{"formula": "nitrogen vacancy (V_N) in the vicinity of the Al₂O₃/Al₀.₂₅Ga₀.₇₅N(0001) interface", "case": "1.5 Å into the Al0.25Ga0.75N from interface 1, the Ga face, (0001), of Al0.25Ga0.75N against Al2O3", "xc": "HSE06 hybrid DFT", "remark": "one site in one model; a metastable level; the defect moves or rebonds away from this site; includes a wider rearrangement of the stack; an unsure charge correction; this method missed its lab check", "thermodynamic charge transition level ε(+3/+2) referenced to the Al₀.₂₅Ga₀.₇₅N valence band maximum [eV]": 3.08, "thermodynamic charge transition level ε(+2/+1) referenced to the Al₀.₂₅Ga₀.₇₅N valence band maximum [eV]": 1.66}
{"formula": "alpha-cristobalite SiO₂ (101) surface, single silanol coverage 4.9 /nm²", "case": "reaction Cr(CO)6 → Cr(CO)5* + CO (neutral ligand's displacement), 1.63 nm² cell", "xc": "transition-state theory on ωB97M-V//r2SCAN+rVV10", "remark": "not checked against measurements", "log₁₀ of the first-order rate constant for reaction from the adsorbed state, in s⁻¹, at 300 °C": 1.0, "log₁₀ of the first-order rate constant for reaction from the adsorbed state, in s⁻¹, at 400 °C": 2.9}
{"formula": "amorphous Ir65Ta35", "case": "melt-quenched", "xc": "r2SCAN on PBEsol geometries", "remark": "a learned potential made the glass", "DOS at the Fermi level [states/(eV atom)]": 0.57}
{"formula": "rearranged form of fluorinated α-Al2O3(1-102), with terminal F and bridging F, after replacing 2.5 O per nm² by 2 F each", "case": "reaction O(surface) + F2(g) → 2 F(surface) + 1/2 O2(g), 1.22 nm² cell", "xc": "r2SCAN+rVV10", "remark": "not checked against measurements; a rebuilt layer, which a real surface needn't reach", "cumulative average reaction energy up to this coverage, starting from zero [eV]": -5.03}
{"formula": "amorphous In-Ga-Zn oxide (In:Ga:Zn = 3:1:1)", "case": "H atom (neighbours Zn at 1.67 Å (which has 3 O), In at 1.94 Å (5 O); nearest O at 2.49 and 2.62 Å; H at 2.30 Å) at an O vacancy holding two H (charge 0; as two H on metals; the missing O was bonded to 3 In and 1 Zn; nearest metals In at 2.1 Å, In at 2.1 Å, Zn at 2.3 Å, In at 2.5 Å and Zn at 2.9 Å)", "xc": "LAK on r2SCAN geometries", "remark": "such values missed their lab check, which had only other elements; a learned potential made the glass", "²H NMR quadrupolar coupling parameter C_Q [MHz]": 0.070, "η (EFG)": 0.16}
{"formula": "4H-silicon carbide", "case": "complex of Mg at the Si position and P at the Si position, 4H polytype, charge 0, spin 1/2, on the quasi-cubic site of Si and the quasi-cubic site of Si, about C1 symmetry, nucleus: C with 4 Si at 1.88 to 1.90 Å, 2.88 Å from the atom with the most spin", "xc": "PBEsol on HSE06 geometries", "isotropic ¹³C hyperfine coupling constant [MHz]": 11.2, "dipolar ¹³C hyperfine coupling constant T (A∥ = a_iso + 2T) [MHz]": 5.67, "net spin within the atom's Voronoi cell [electrons]": 0.053}
{"formula": "intermediate in the gas-phase ligand-exchange reaction Ti(CH₃)Cl₃ + Al(C₂H₅)₃ → Ti(C₂H₅)Cl₃ + Al(C₂H₅)₂(CH₃)", "case": "singlet, with both the old and the new bonds", "xc": "PBE0-D3(BJ)//ωB97X-D3(BJ)", "remark": "not checked against measurements", "ΔH_298 with respect to the isolated reactants [kJ/mol]": -44.2}
{"formula": "ordered Mg₀.₂₅Zn₀.₇₅Se", "sg": "#215", "case": "Rh at the Zn position, an ordered alloy", "xc": "r2SCAN with HSE06 band edges", "remark": "such peaks were too low in GaN", "PL peak position for radiative electron capture by the +1 charge state [eV]": 1.70}